First-principles data

We ran rev-vdW-DF2 on hafnium ad-atom on a single freestanding sheet of 2H-phase MoSe$_{2}$ and found that its ground-state charge for electron chemical potential at midgap is 0.00 e.

We ran r2SCAN + spin-orbit coupling + Boltzmann transport with a constant mean free path on cubic PbLi$_{3}$ [Fm-3m] (r²SCAN geometry) (remark: the same calculation in r2SCAN missed its lab check) and found that its 1/(e·abs(mean R$_{H}$)) at 295 K is 1.94 ×10²² cm⁻³ and its carrier Hall mobility normalised to a mean free path of 1 nm at 295 K is 2.02 cm² V⁻¹ s⁻¹.

When the gas-phase reaction HfCl4 + Si(O)(OSiH3)2 → Hf(OSiCl(OSiH3)2)Cl3 (second reactant: a molecular model of a silanone, which is an Si=O; surface modeled: silica) is calculated with ωB97M-V//ωB97X-D3(BJ) (remark: not checked against measurements), the enthalpy of reaction at 298 K is -295.7 kJ mol⁻¹, the molar Gibbs energy change on reaction at 100 °C and a pressure of 1 bar is -230.9 kJ mol⁻¹, the molar Gibbs energy change on reaction at 200 °C and a pressure of 1 bar is -213.0 kJ mol⁻¹, the molar Gibbs energy change on reaction at 300 °C and a pressure of 1 bar is -195.3 kJ mol⁻¹ and the molar Gibbs energy change on reaction at 400 °C and a pressure of 1 bar is -177.7 kJ mol⁻¹.

When the reaction Al(Me-amd)(CH3)2* → Al(CH3)2* + Me-amd* on Al-terminated θ-CuAl2(001) (Me-amd: N,N'-dimethylacetamidinate) is calculated with r2SCAN+rVV10//rev-vdW-DF2 (remark: the same calculation in rev-vdW-DF2 missed its lab check), the reaction barrier measured from the adsorbed reactant is 0.82 eV and the E$_{TS}$ relative to the gas-phase reactant is -1.17 eV.

We ran dielectric-dependent r2SCAN hybrid on r2SCAN geometries on chromium on the gallium sublattice at the As-core 90° Shockley partial dislocation in cubic GaAs [F-43m] (Burgers vector 1/6⟨112⟩, line along ⟨110⟩, glide plane (111), core structure: glide set, with the double-period reconstruction, one defect per 16.0 Å of line) (remark: the same calculation in r2SCAN missed its lab check in Si; includes the potential of a charged line, which depends on the cell) and found that its defect–dislocation interaction energy at defect charge q = -1, with attraction counted as positive is 1.29 eV.

We ran ωB97M-V/SMD//B3LYP-D4 with 12 explicit outer waters on the aqueous-phase ligand substitution [Cu(H$_{2}$O)$_{6}$]²⁺ + C$_{3}$H$_{5}$NO$_{2}$S²⁻ → [Cu(C$_{3}$H$_{5}$NO$_{2}$S)(H$_{2}$O)$_{3}$] + 3 H$_{2}$O (ligand, in any protonation state: L-cysteinate) (remark: this method missed its lab check; the method's mean absolute error on like measurements is 1.8 log units) and found that its log K for binding at 25 °C is 19.6 and its Δ$_{r}$G⦵(25 °C) is -112.1 kJ mol⁻¹.

When gaseous SbHBr (name: bromohydridoantimony) is calculated with ωB97X-D3(BJ), the zero-point vibrational energy (ZPVE) is 0.180 eV.

When a Zn atom (bonded to 4 O at 1.91 to 2.04 Å) in amorphous Ga-Zn-O with Ga:Zn = 1:2 (quenched structure 1, no defects) is calculated with r2SCAN with semicore states (remark: such values missed their lab check; a learned potential made the glass), the C_Q (e²qQ/h) of ⁶⁷Zn is 17.9 MHz.

When the reaction Ru(chd)(CO)3 → C9H7O3Ru* + H* (by C-H scission; Ru(chd)(CO)3 = tricarbonyl(1,3-cyclohexadiene)ruthenium) at a full inhibitor layer of bis(dimethylamino)dimethylsilane (bound by SiMe2(NMe2)2 → SiC6H17N2* + ½ H2; 1.9 per nm²) on Ru (0001), bare (lateral cell area: 1.57 nm²) is calculated with r2SCAN+rVV10 (remark: an unconfirmed saddle; the inhibitors move aside, over an unknown barrier), the transition-state Bader charge of the reacting C atom is -0.10 e and the transition-state Bader charge of the reacting H atom is -0.07 e.

When the CsCl-type NiAl(110) / L12 Al3Sc(111) junction (listed from the bottom up, matched at 10:4 surface cells, strained by up to 0.6%, each crystal's close-packed rows turned from the last one's by 6°) is calculated with RPBE (remark: the same calculation in r2SCAN missed its lab check; an idealized interface), the work of adhesion of Al$_{3}$Sc on NiAl is 1.96 J/m2.

We ran HSE06 (partly with r2SCAN force constants) + T-matrix and Boltzmann transport on $\mathrm{S_{As}}$ in cubic BAs ([defect] = 1×10²⁰ cm⁻³, q = +1, ignoring scattering from mobile carriers) (remark: the same calculation in r2SCAN missed its lab check on dopants that give free carriers) and found that its mean inverse phonon lifetime at 1.5 THz from defect-induced force-constant changes alone is 0.0081 ns⁻¹, its mean inverse phonon lifetime at 2 THz from defect-induced force-constant changes alone is 0.024 ns⁻¹, its mean inverse phonon lifetime at 3 THz from defect-induced force-constant changes alone is 0.11 ns⁻¹, its mean inverse phonon lifetime at 4 THz from defect-induced force-constant changes alone is 0.53 ns⁻¹, its mean inverse phonon lifetime at 6 THz from defect-induced force-constant changes alone is 4.4 ns⁻¹ and its mean inverse phonon lifetime at 8 THz from defect-induced force-constant changes alone is 25 ns⁻¹.

We ran DFT-HSE06 on polar Pca2₁ Hf$_{0.5}$Zr$_{0.5}$O$_{2}$ containing Gd on 18.8% of cation sites together with compensating O-site vacancies on 4.69% of O sites (zero stress, single Hf$_{13}$Zr$_{13}$Gd$_{6}$O$_{61}$ SQS, single domain, axis 1 ∥ long axis, axis 3 ∥ P (fluorite reference)) (remark: not checked against measurements; the polar phase is strongly distorted; a more distorted form of the stress-free polar phase is lower) and found that its C44 is 63 GPa, its C55 is 63 GPa and its C66 is 78 GPa.

When a Zn atom (bonded to 4 O; 3.52 Å from the defect) at an O vacancy (charge 0; the missing O was bonded to 2 In, 1 Ga and 1 Zn; nearest metals Zn at 1.4 Å, In at 2.3 Å, In at 2.4 Å, Ga at 2.4 Å and Zn at 3.5 Å) in amorphous In-Ga-Zn oxide (In:Ga:Zn = 2:1:1) is calculated with DFT-r2SCAN (remark: such values missed their lab check; a learned potential made the glass; it may ionize in a larger cell), the C_Q (e²qQ/h) of ⁶⁷Zn is -21.3 MHz and the η (EFG) is 0.46.

We ran DFT-r2SCAN on an additional C atom in a-Ta$_{36}$Si$_{14}$N$_{50}$ (in one cell, at the highest saddle of the easiest endless path, with nearby atoms N 1.37, Ta 2.05, Ta 2.15, Ta 2.43 Å away) (remark: a learned potential made the glass) and found that its C Bader charge is -0.78 e, its approximate volume change per added C atom is 16.1 Å³ and its displacement of the most displaced host atom (Ta) is 0.42 Å.

When an isolated pair of neutral Ti and Cu atoms (lowest electronic state found) is calculated with scalar-relativistic r2SCAN, the HOMO eigenvalue at an interatomic distance of 1.8 Å is -3.61 eV and the HOMO eigenvalue at an interatomic distance of 2 Å is -3.59 eV.

We ran transition-state theory on HSE06-D3(BJ)//r2SCAN+rVV10 on Ge2H6 adsorbed on amorphous Si$_{2}$N$_{2}$O with surface coverages of 1.7 nm⁻² for NH$_{2}$, 3.4 nm⁻² for OH and 3.4 nm⁻² for NH (lateral cell area: 1.18 nm²) (remark: not checked against measurements; one patch of a glass that a learned potential made; the slab has a lower form) and found that its Arrhenius parameter E$_{a}$ of molecular desorption at 250 °C is 0.49 eV, its log10 of the first-order rate constant for molecular desorption in s⁻¹ at 150 °C is 10.0, its log10 of the first-order rate constant for molecular desorption in s⁻¹ at 250 °C is 11.2, its log10 of the first-order rate constant for molecular desorption in s⁻¹ at 350 °C is 11.9 and its log10 of the first-order rate constant for molecular desorption in s⁻¹ at 450 °C is 12.4.